First-principles data

Crystal & Space group & Case & Functional & Remark & ²⁷Al Fermi contact coupling A$_{iso}$ [MHz] & ²⁷Al anisotropic hyperfine constant b (A∥ = a + 2b) [MHz] \\
\hline
wurtzite AlN & P63mc & Li on Al's site next to Ti on Al's site, charge +1, spin 1, about C1 symmetry, nucleus: Al with 4 N at 1.86 to 1.89 Å, 1.89 Å from the atom with the most spin & DD-PBE0 on HSE06 geometries & the ground state is unsure; the isotropic part lacks core polarization & -13.4 & 0.50 \\